formula; space group; method; result
monoclinic ordered FeTe₁.₅Se₀.₅; Pm; r2SCAN meta-GGA; sizes of spin moments (with spin-orbit coupling, Fe) 3.16 μB
CaNi4Ir; Cmmm; r2SCAN meta-GGA; "reflectance (450 nm) 62 %; reflectance (550 nm) 66 %; reflectance (633 nm) 64 %; reflectance (650 nm) 63 %"